Computed values

- Cd5Zn3SSe7 (No. 160), neutral missing zinc atom (site 3 of 3), 48 atoms/cell: r²SCAN mean radial displacement of the defect's first coordination shell (positive outward) -0.006 Å, largest atomic shift in the host crystal 0.113 Å
- YGa6AlN8 (P-42m), neutral Al-on-Ga antisite (site 2 of 3), 32-atom cell, from the pure elements: HSE defect formation energy -1.76 eV
- MgAu6Zn5 (No. 71): HSE average DOS within approximately ±0.4 eV of the Fermi level 0.198 states/eV per atom
- ScAg2Sb (P4/mmm): r2SCAN-L average DOS within approximately ±0.4 eV of the Fermi level 0.302 states/eV per atom
- NbWSSe3 (No. 31): PET-OMat-S (machine-learned potential) (remark: doubtful: it includes the strain energy of another functional's geometry) formation energy per atom -0.75 eV atom⁻¹
- Rb4HfTe4 (I-42m), P substituting for Te, 1 in 16: GGA-PBEsol total magnetization of the cell 1 μB, largest local magnetic moment (spin contribution) 0.359 μB
- Y3RhAgPdGa3 (No. 174): MACE-MPA-0 (machine-learned potential) transverse wave speed c_T in a polycrystalline solid 1.968 km s⁻¹, Debye temperature Θ_D from the average sound velocity 240.7 K
- A15 Cr3Ir, substitutional tantalum impurity at the chromium site, on 1 of 24 sublattice sites: HSE average DOS within approximately ±0.4 eV of the Fermi level 0.824 states/eV per atom